Compound & Space group & System & Theory & Remark & Metastable (-2/-1) charge transition level above the VBM [eV] & Metastable (-2/-1) charge transition level below the CBM [eV] \\
\hline
monoclinic HfO2 & P21/c & Ca on Hf's site next to La on Hf's site & HSE06 & the host may rearrange around Ca_Hf–La_Hf(-1) & 2.07 & 3.62 \\